Calculated properties

* ScRhGa5 (P4/mmm): PBEsol bulk modulus 104 GPa
* intermetallic TaNb5Mo4Rh2 (I4/mmm): r²SCAN volume 16.5 Å³/atom